{"formula": "Si2H6 on MnP-type RhSi(011) (axes b < a < c), Si termination, precovered with 12.6 Si per nm²", "case": "1.58 nm² of surface per periodic cell", "xc": "r2SCAN+rVV10//rev-vdW-DF2", "remark": "the same calculation in rev-vdW-DF2 missed its lab check on clean surfaces; an adsorbed state may be short-lived; the search may have missed a lower arrangement of the layer; the clean surface was searched harder than the layer; it binds differently on the clean surface", "change in adsorbate binding energy from the clean surface (positive = weakened, negative = strengthened) [eV]": 0.62}
{"formula": "RuCp2 adsorbed on Ru(10-15) precovered with 8.9 NH per nm²", "case": "1.69 nm² cell", "xc": "optB88-vdW//rev-vdW-DF2", "remark": "the same calculation in rev-vdW-DF2 missed its lab check on clean surfaces; an adsorbed state may be short-lived; it binds differently on the clean surface", "change in adsorbate binding energy from the clean surface (positive = weakened, negative = strengthened) [eV]": 2.26}
{"formula": "adsorbed CH3CH(CH3)OH on the rhodium (111) surface already bearing 1.9 methylcyclopentadienyl groups per square nanometer", "case": "1.57 nm² of surface per periodic cell", "xc": "RPBE//rev-vdW-DF2", "remark": "the same calculation in rev-vdW-DF2 missed its lab check on clean surfaces; the clean surface's cell may differ in width; it binds differently on the clean surface", "change in adsorbate binding energy from the clean surface (positive = weakened, negative = strengthened) [eV]": 0.21}
{"formula": "Al(C2H5)3 adsorbed on Al-terminated RuAl(100) precovered with 11.2 F per nm²", "case": "1.07 nm² cell", "xc": "rev-vdW-DF2", "remark": "this method missed its lab check on clean surfaces; the layer rearranges into a higher form than its reference, and a lower one may exist; it may split as it lands; it binds differently on the clean surface", "change in adsorbate binding energy from the clean surface (positive = weakened, negative = strengthened) [eV]": 0.21}
{"formula": "AlH(CH3)(ads) on (Al,Sc)-terminated Al3Sc(111) with CH3(ads) already present at 8.6 nm⁻²", "case": "1.16 nm² of surface per periodic cell", "xc": "RPBE//rev-vdW-DF2", "remark": "the same calculation in rev-vdW-DF2 missed its lab check on clean surfaces; the layer rearranges into a higher form than its reference, and a lower one may exist; an adsorbed state may be short-lived", "change in adsorbate binding energy from the clean surface (positive = weakened, negative = strengthened) [eV]": 1.87}
{"formula": "CH3O adsorbed on Mo(321) precovered with 3.0 (CH3)3CN per nm²", "case": "1.67 nm² cell", "xc": "optB88-vdW//rev-vdW-DF2", "remark": "the same calculation in rev-vdW-DF2 missed its lab check on clean surfaces; the layer has a lower arrangement that the search missed; the search may have missed a lower arrangement of the layer; the clean surface's cell may differ in width", "change in adsorbate binding energy from the clean surface (positive = weakened, negative = strengthened) [eV]": 0.16}
{"formula": "Si2H6 adsorbed on Co/Si-terminated CoSi(100) precovered with 3.2 Me-amd per nm²", "case": "1.56 nm² cell, Me-amd: N,N'-dimethylacetamidinate", "xc": "RPBE//rev-vdW-DF2", "remark": "the same calculation in rev-vdW-DF2 missed its lab check on clean surfaces; it may split as it lands; an adsorbed state may be short-lived; the layer has a lower arrangement that the search missed; the clean surface's cell may differ in width", "change in adsorbate binding energy from the clean surface (positive = weakened, negative = strengthened) [eV]": 2.35}
{"formula": "SiH3CH3 on the CH3O-modified NbSi2(10-12) slab (silicon termination, initial CH3O surface density 7.8 per nm²)", "case": "1.53 nm² of surface per periodic cell", "xc": "optB88-vdW//rev-vdW-DF2", "remark": "the same calculation in rev-vdW-DF2 missed its lab check on clean surfaces; the surface itself rearranges; an adsorbed state may be short-lived; it binds differently on the clean surface", "change in adsorbate binding energy from the clean surface (positive = weakened, negative = strengthened) [eV]": 0.36}
{"formula": "Co(CH2CHCH2)(CO)3 adsorbed on Si-terminated CoSi2(111) precovered with 16.1 Si per nm²", "case": "1.49 nm² cell", "xc": "RPBE//rev-vdW-DF2", "remark": "the same calculation in rev-vdW-DF2 missed its lab check on clean surfaces; it binds differently on the clean surface", "change in adsorbate binding energy from the clean surface (positive = weakened, negative = strengthened) [eV]": -0.34}
{"formula": "IrCl3 on C2H5-precovered Ir(111) (4.8 C2H5/nm²)", "case": "1.03 nm² of surface per periodic cell", "xc": "RPBE//rev-vdW-DF2", "remark": "the same calculation in rev-vdW-DF2 missed its lab check on clean surfaces; it may split as it lands", "change in adsorbate binding energy from the clean surface (positive = weakened, negative = strengthened) [eV]": 1.79}
{"formula": "SiH2I2 adsorbed on Si-terminated Mo3Si(110) precovered with 14.8 F per nm²", "case": "1.35 nm² of surface per periodic cell", "xc": "r2SCAN+rVV10//rev-vdW-DF2", "remark": "the same calculation in rev-vdW-DF2 missed its lab check on clean surfaces; the surface itself rearranges; the layer rearranges into a lower form than its reference; an adsorbed state may be short-lived; it may split as it lands; may include a further rebuilding of the surface; it binds differently on the clean surface", "change in adsorbate binding energy from the clean surface (positive = weakened, negative = strengthened) [eV]": 1.54}
{"formula": "PtF6 adsorbed on Si-terminated PtSi(011) (axes b < a < c) with 5.7 Cl per nm² adsorbed beforehand", "case": "1.58 nm² of surface per periodic cell", "xc": "r2SCAN+rVV10//rev-vdW-DF2", "remark": "the same calculation in rev-vdW-DF2 missed its lab check on clean surfaces; the surface itself rearranges; the layer rearranges into a higher form than its reference, and a lower one may exist; an adsorbed state may be short-lived; it may split as it lands", "change in adsorbate binding energy from the clean surface (positive = weakened, negative = strengthened) [eV]": 2.32}
{"formula": "TaCl5 adsorbed on Si-terminated TaSi2(10-12) precovered with 7.9 Cl per nm²", "case": "1.53 nm² of surface per periodic cell", "xc": "r2SCAN+rVV10//rev-vdW-DF2", "remark": "the same calculation in rev-vdW-DF2 missed its lab check on clean surfaces; the surface itself rearranges; the layer rearranges into a lower form than its reference; may include a further rebuilding of the surface; the clean surface was searched harder than the layer; it binds differently on the clean surface", "change in adsorbate binding energy from the clean surface (positive = weakened, negative = strengthened) [eV]": 1.40}
{"formula": "MoO2Br2* on Si-terminated tetragonal MoSi2(112) with I* preadsorbed at 5.6 nm⁻²", "case": "1.24 nm² of surface per periodic cell", "xc": "optB88-vdW//rev-vdW-DF2", "remark": "the same calculation in rev-vdW-DF2 missed its lab check on clean surfaces; the surface itself rearranges; the layer rearranges into a higher form than its reference, and a lower one may exist; an adsorbed state may be short-lived; the search may have missed a lower arrangement of the layer", "change in adsorbate binding energy from the clean surface (positive = weakened, negative = strengthened) [eV]": 0.61}
{"formula": "SiCl4 adsorbed on Ru/Si-terminated CsCl-type RuSi(110) precovered with 16.5 Ru per nm²", "case": "0.97 nm² of surface per periodic cell", "xc": "optB88-vdW//rev-vdW-DF2", "remark": "the same calculation in rev-vdW-DF2 missed its lab check on clean surfaces; the program warned about an electronic state; it binds differently on the clean surface", "change in adsorbate binding energy from the clean surface (positive = weakened, negative = strengthened) [eV]": -0.24}
{"formula": "SiHCl2(ads) on TiSi2(111) (C54 phase, Si-terminated, precovered with C6H6 at 1.7 × 10¹⁴ cm⁻²)", "case": "1.82 nm² of surface per periodic cell", "xc": "optB88-vdW//rev-vdW-DF2", "remark": "the same calculation in rev-vdW-DF2 missed its lab check on clean surfaces; the clean surface's cell may differ in width", "change in adsorbate binding energy from the clean surface (positive = weakened, negative = strengthened) [eV]": -0.31}